- Na2CoO3 (space group Cmc21): PBE density ρ 2.91 g cm⁻³, decomposition energy ΔEd (compound minus competing phases) 9 meV/atom, cohesive energy (E_coh) 4.02 eV atom⁻¹
- Zr₂NS (space group P-3m1, trigonal): r²SCAN+rVV10 atomic volume 14.8 Å^3/atom
- DyPt₂In intermetallic (space group Fm-3m, cubic): PBE shear modulus μ 24 GPa, Young modulus 67 GPa
- AgAsSe (space group Pnma, orthorhombic): r²SCAN+rVV10 net spin moment 0.00 μB/atom
- AlBeAsTe (space group P3m1, trigonal): HSE06 computed Eg (direct) 2.56 eV
- platinum gallium molybdenum oxide PtGa₂MoO₆ (space group Cmmm, orthorhombic): HSE06 computed Eg (direct) 0.84 eV, density ρ 8.33 g cm⁻³
- titanium tantalum phosphide TiTaP (space group P-62m, hexagonal): r2SCAN formation enthalpy -0.87 eV atom⁻¹
- β-SbO₂: DD-r²SCANH with spin-orbit coupling lowest direct band-to-band transition energy minus band gap in DD-r2SCANH 0.08 eV
- rubidium silver arsenide Rb₃Ag₃As₂ (space group R-3m, rhombohedral): PBE density ρ 4.83 g cm⁻³, decomposition energy ΔEd (compound minus competing phases) -57 meV/atom, cohesive energy (E_coh) 2.33 eV atom⁻¹
- Cu₃K₃Si₂O₇ (space group R32, rhombohedral): r2SCAN formation enthalpy -1.85 eV atom⁻¹
- La₂GeI₂ (space group R-3m, rhombohedral): rev-vdW-DF2 computed electronic band gap of an unsupported layer 0.39 eV
- P₂Cl₅IBr₂ (space group Cm, monoclinic): r²SCAN+D4 density ρ 2.50 g cm⁻³
- Na2Ge3As2O12 (space group R-3): r2SCAN formation enthalpy -1.65 eV atom⁻¹
- TiZrN₂Cl₂ (space group Pmm2, orthorhombic): r²SCAN+rVV10 formation enthalpy -1.97 eV atom⁻¹
- strontium manganese arsenide Sr₂MnAs₂ (space group Ibam, orthorhombic): r2SCAN density ρ 4.62 g cm⁻³, decomposition energy ΔEd (compound minus competing phases) -55 meV/atom, cohesive energy (E_coh) 3.70 eV atom⁻¹
- hafnium tin selenide Hf₅Sn₂Se₁₂ (space group R-3m, rhombohedral): HSE06 computed Eg (direct) 1.65 eV
- Ti₆Nb₇Mo₃Cu₂ intermetallic (space group P4mm, tetragonal): r2SCAN formation enthalpy -0.04 eV atom⁻¹
- YSn intermetallic (space group Cmcm, orthorhombic), compare: elements: RPBE volume calculated with the RPBE functional 28.49 Å^3/atom, RPBE enthalpy of formation ΔHf at 0 K -0.723 eV atom⁻¹
- indium iodide InI (space group Cmcm, orthorhombic): r2SCAN net spin moment 0.00 μB/atom
- Ta₃Cs₂I₅Br₄ (space group C2/m, monoclinic), start: r²SCAN: GW (G0W0 from r²SCAN) computed band-gap energy 2.37 eV
- radium holmium oxide Ra₃Ho₄O₉ (space group R32, rhombohedral): HSE06 (remark: 4f levels left out) computed band-gap energy 4.42 eV
- C15 Mo₂Zr (space group Fd-3m, cubic): r2SCAN computed band-gap energy 0.00 eV; vs experiment: band gap 0 eV (Laves, a metal, no gap)
- MnC₂N₂ (space group P-43m, cubic): HSE06 computed band-gap energy 5.14 eV
- Sc₃Co₂Cd intermetallic (space group P4/mmm, tetragonal): r2SCAN largest atom-resolved magnetic moment 1.34 Bohr magnetons, spontaneous magnetization 0.00 T, magnitude of the spin polarisation of the Fermi-level density of states 0.0 %, energy gain of the FM state over the most stable alternative spin configuration -10 meV per magnetic atom
- silver gold sulfide AgAuS (space group C2/c, monoclinic): HSE06 computed Eg (direct) 1.74 eV
- ZnLi₂SiS₄ (space group I-42m, tetragonal): r2SCAN atomic volume 19.1 Å^3/atom
- titanium tin vanadium sulfide Ti₃SnV₂S₄ (space group P-6m2, hexagonal), no spin: PBE atomic volume 15.3 Å^3/atom
- zinc aluminum titanium nitride ZnAl₃TiN₅ (space group R3m, rhombohedral): a fit to the RPA's screening (on r²SCAN's bands) screening wavenumber 1.40 Å⁻¹
- Ti3Zn2B5 (space group Cmcm): PBE density ρ 5.35 g cm⁻³, decomposition energy ΔEd (compound minus competing phases) 46 meV/atom, cohesive energy (E_coh) 5.72 eV atom⁻¹, electronic density of states at the Fermi level N(EF) 0.27 per eV per atom
- HgBrCl (space group P2₁/c, monoclinic): r²SCAN+rVV10 net spin moment 0.00 μB/atom
- potassium gold selenide KAu₃Se₂ (space group P-3m1, trigonal), compare: mixture: PBEsol volume calculated with the PBEsol functional 26.94 Å^3/atom, E_f (PBEsol) -0.349 eV atom⁻¹
- ordered K₀.₅Li₀.₅N₃ (space group C2/c, monoclinic): r2SCAN K 20 GPa, shear modulus μ 9 GPa, Young modulus 23 GPa